{"formula": "W2Mo2SSe7", "sg": "P3m1", "xc": "PBE+D3(BJ)", "formation energy [eV/atom]": -0.65}
{"formula": "BeY2P2S", "sg": "P-6m2", "xc": "SevenNet-0 (machine-learned potential)", "elastic constant C11 [GPa]": 68.15, "elastic constant C12 [GPa]": 35.68, "elastic constant C13 [GPa]": 49.57, "elastic constant C33 [GPa]": 159.1, "elastic constant C44 [GPa]": -31.47}
{"formula": "CuO2", "sg": "Cmcm", "xc": "PBE+D3(BJ)", "lattice constant a [Å]": 2.812, "lattice constant b [Å]": 9.717, "lattice constant c [Å]": 4.245, "density [g/cm³]": 5.471, "mean distance to the nearest neighbour [Å]": 1.875}
{"formula": "ordered Hf0.5Ti0.5N", "sg": "P4/mmm", "case": "at 5 GPa", "xc": "PBEsol", "volume [Å³/atom]": 10.3}
{"formula": "Sn2SiGeO8", "sg": "Imm2", "xc": "SevenNet-0+D3(BJ) (machine-learned potential)", "formation energy [eV/atom]": -1.94}
{"formula": "famatinite-type Ga0.75Al0.25As", "xc": "rev-vdW-DF2", "mean electron effective mass [m_e]": 0.04}
{"formula": "Fe2NiB", "sg": "I-4", "case": "biaxially strained by +1% in the (001) plane", "xc": "PBEsol", "density of states within about 0.4 eV of the Fermi level [states/eV per atom]": 0.908, "spin polarisation near the Fermi level [%]": -23.38, "largest spin moment on one atom [μB]": 1.944, "mean in-plane stress, positive in tension [GPa]": 4.399}
{"formula": "InGaAl2Sb4", "sg": "Cm", "xc": "PBE", "remark": "without LO-TO splitting", "highest zone-center phonon frequency [cm-1]": 300}
{"formula": "ordered ZnS0.5Se0.5", "sg": "P-4m2", "xc": "r2SCAN", "density [g/cm³]": 4.762, "mean distance to the nearest neighbour [Å]": 2.373, "lattice constant a [Å]": 3.905, "lattice constant c [Å]": 5.531, "shortest distance from Zn to another atom [Å]": 2.352}
{"formula": "LaYNb2O8", "sg": "C2", "case": "-0.5% uniaxial strain along [010]", "xc": "r2SCAN+rVV10", "energy relative to the unstrained cell [meV/atom]": 0.175, "uniaxial stress, positive in tension [GPa]": -0.862}
{"formula": "W2V2Ge3Si5", "sg": "Pm", "xc": "LDA", "remark": "doubtful: it includes the strain energy of another functional's geometry", "formation energy [eV/atom]": -0.32}
{"formula": "CuAu-ordered GaSb0.5As0.5", "sg": "P-4m2", "case": "[110]–[001] shear strain: +1.12%", "xc": "PBE", "calculated band gap [eV]": 0.00, "experiment": "unstrained GaSb0.5As0.5 (alloy, F-43m): band gap 0.81 eV"}